DFT results

At the r2SCAN+rVV10 level, rhombohedral Cs$_3$Zr$_7$BCl$_{20}$ (R$\bar{3}$c) shows a gap slope with pressure of 9.8 meV/GPa, a calculated gap slope with log volume of -0.23 eV, a calculated least direct gap slope with log volume of -0.42 eV and a hydrostatic bulk modulus of 23.2 GPa.
At the r²SCAN level, tetragonal La$_2$Pd$_2$O$_5$ (P4$_2$/m) shows a gap slope with pressure of 10.3 meV/GPa, a calculated gap slope with log volume of -1.47 eV, a calculated least direct gap slope with log volume of -1.81 eV and a hydrostatic bulk modulus of 143 GPa.
At the r2SCAN+rVV10 level, Cs3VS4 (Pnma) shows a gap slope with pressure of 3.4 meV/GPa, a calculated gap slope with log volume of -0.07 eV, a calculated least direct gap slope with log volume of 0.10 eV and a hydrostatic bulk modulus of 19.9 GPa.
At the r2SCAN+rVV10 level, hexagonal manganese tetrathiomolybdate (MnMoS$_4$) (P$\bar{6}$m2) shows a gap slope with pressure of -61.8 meV/GPa, a calculated gap slope with log volume of 2.17 eV, a log moment slope with log volume of 0.38 and a hydrostatic bulk modulus of 35.1 GPa.
At the r²SCAN level, güggenite (Cu$_2$MgO$_3$) shows a gap slope with pressure of 11.7 meV/GPa, a calculated gap slope with log volume of -1.18 eV, a calculated least direct gap slope with log volume of 0.54 eV, a log moment slope with log volume of 0.06 and a hydrostatic bulk modulus of 101 GPa.
At the r2SCAN+rVV10 level, monoclinic Rb$_2$GeS$_3$ (C2/m) shows a gap slope with pressure of -2.2 meV/GPa, a calculated gap slope with log volume of 0.04 eV, a calculated least direct gap slope with log volume of -0.35 eV and a hydrostatic bulk modulus of 19.6 GPa.
At the r²SCAN level, hexagonal trimagnesium dinitride (Mg$_3$N$_2$) (P6$_3$/mmc) shows a gap slope with pressure of 47.3 meV/GPa, a calculated gap slope with log volume of -5.49 eV, a calculated least direct gap slope with log volume of -5.49 eV and a hydrostatic bulk modulus of 116 GPa.
According to r²SCAN, triclinic Ge$_3$Si$_{13}$ (P1) has a gap slope with pressure of -17.6 meV/GPa, a calculated gap slope with log volume of 1.63 eV, a calculated least direct gap slope with log volume of 1.36 eV and a hydrostatic bulk modulus of 92.4 GPa.